Computed values

| formula | symmetry | case | method | remark | number density of defects degrading the 300 K lattice thermal conductivity by 10% [cm⁻³] | number density of defects degrading the 300 K lattice thermal conductivity by 50% [cm⁻³] |
|---|---|---|---|---|---|---|
| beta-Si3N4 | P63/m | Al on Si's site, neutral, 1 unpaired electron, averaged over directions | HSE06 (partly with r2SCAN force constants) + T-matrix and Boltzmann transport | the same calculation in r2SCAN missed its lab check; leaves out scattering by the defect's spin or reorientation; this method makes the pure crystal's conductivity far too high; a defect's relative effect may be much too large | 1.1e+19 | 1.7e+20 |